Compound	System	Method	Remark	+4/+3 trap level above the valence band edge of amorphous In2O3 [eV]
V_O with 2 N substituting for 2 adjacent O, near the amorphous HfO2/amorphous In2O3 interface	z = 1.0 Å into amorphous HfO2, with z = 0 at interface 1	HSE06	one site in one model; a metastable level; involves a charge at which two N have bonded as N2 or its anion; a nearby site is lower; a lower state of another sort isn't counted; the defect moves or rebonds away from this site; includes a wider rearrangement of the stack; this method missed its lab check	1.45